r2SCAN+rVV10 predicts that SiCl4 on the fully Si–OH terminated Si(111) surface (molecular adsorbate, areal density 0.87 nm⁻²) (remark: not checked against measurements; an idealized termination) has an adsorption energy, defined as E(adsorbate/surface) − E(surface) − E(free adsorbate) of -0.34 eV.
rev-vdW-DF2 gives SiMeCl3 adsorbed on bare cubic TaN(100), distorted (molecular adsorbate, areal density 0.65 nm⁻²) (remark: the same calculation in r2SCAN+rVV10 missed its lab check; may include a relaxation of the slab itself; the thin slab distorts; the surface is metastable, as it has a lower form; at best metastable, as a reacted form is lower in r2SCAN+rVV10) an adsorption energy, defined as E(adsorbate/surface) − E(surface) − E(free adsorbate) of -2.42 eV.
RPBE-D3//r2SCAN+rVV10 predicts that SiMe3(OMe) adsorbed on amorphous Si3N4 with 4.3 NH2 and 4.3 NH per nm² (molecular adsorbate, areal density 0.86 nm⁻²) (remark: not checked against measurements; one small patch, and a learned potential made the glass; the surface is metastable, as it has a lower form) has an adsorption energy, defined as E(adsorbate/surface) − E(surface) − E(free adsorbate) of -0.70 eV.
ωB97M-V//r2SCAN+rVV10 predicts that GaCl3 adsorbed on bare amorphous InGaZnO4 (coverage 0.86 per nm², intact) (remark: not checked against measurements; partly dissociated, with a bond stretched by over 18%; one small patch, and a learned potential made the glass; counts from the monomer, though the vapour can be largely dimers) has an adsorption energy, defined as E(adsorbate/surface) − E(surface) − E(free adsorbate) of -3.22 eV.
vdW-DF2 gives atomic O adsorbed on TiN(111), with a full layer of F in the places of the next N (adsorbate loading of 1.08 per nm²) (remark: not checked against measurements; an idealized termination; a bond of the surface opens) an adsorption energy, defined as E(adsorbate/surface) − E(surface) − E(free adsorbate) of -5.78 eV and an adsorption energy relative to ½ O2 of -3.08 eV.
ωB97M-V//r2SCAN+rVV10 predicts that N2 adsorbed on hydroxylated rutile SnO2(110), with 4.7 terminal OH and 4.7 bridging OH per nm² (coverage 0.78 per nm², intact) (remark: not checked against measurements; depends on the slab's thickness) has an adsorption energy, defined as E(adsorbate/surface) − E(surface) − E(free adsorbate) of -0.16 eV.
ωB97M-V//r2SCAN+rVV10 gives TaCl5 on α-cristobalite SiO2(101) with 2.4 trimethylsiloxy and 2.4 OH groups per nm² (molecular adsorbate, areal density 0.61 nm⁻²) (remark: not checked against measurements; distant slab atoms move, so it may depend on the cell's size; one of several forms of this termination) an adsorption energy, defined as E(adsorbate/surface) − E(surface) − E(free adsorbate) of -1.09 eV.
rev-vdW-DF2 predicts that Si2H6 adsorbed on the Si-terminated C54-TiSi2(111) surface precovered with 8.8 Si atoms/nm² (A = 1.36 nm²) (remark: this method missed its lab check on clean surfaces) has an energy of adsorption (negative = exothermic) of -0.37 eV.
optB88-vdW//rev-vdW-DF2 predicts that MoF4 on the Si-terminated (110) surface of Mo5Si3 (remark: the same calculation in rev-vdW-DF2 missed its lab check) has an energy of adsorption (negative = exothermic) of -2.64 eV and a reaction energy of formation from solid molybdenum, gaseous HF and gaseous H2 of -2.66 eV.
RPBE gives SiH2 adsorbed on the bare (110) facet of Mo (molecular adsorbate, areal density 0.89 nm⁻²) (remark: the same calculation in r2SCAN+rVV10 missed its lab check; at best metastable, as a reacted form is lower in r2SCAN+rVV10) an adsorption energy, defined as E(adsorbate/surface) − E(surface) − E(free adsorbate) of -3.92 eV.
ωB97M-V//r2SCAN+rVV10 gives SiMe3(NHSiMe3) adsorbed on a free monolayer of MoS2 (molecular adsorbate, areal density 0.72 nm⁻²) (remark: not checked against measurements) an adsorption energy, defined as E(adsorbate/surface) − E(surface) − E(free adsorbate) of -0.65 eV.
r2SCAN+rVV10 predicts that ZnEt2 adsorbed on bare Ge(100), with buckled dimers (p(2×2)) (coverage 0.78 per nm², intact) (remark: this method missed its lab check; at best metastable, as a reacted form is lower in r2SCAN+rVV10) has an adsorption energy, defined as E(adsorbate/surface) − E(surface) − E(free adsorbate) of -0.94 eV.